GeSi9 in Imm2 by Tersoff (force field) → B_0 95 GPa
BiScO3 in R3c, pressure: 5 GPa by CHGNet 0.3.0 (machine-learned potential) → B_0 124 GPa
LaGdCu2O4 in C2/m by SevenNet-0 (machine-learned potential) → B_0 105 GPa
Pr3InO in Pm-3m by MACE-MPA-0 (machine-learned potential) → B_0 80 GPa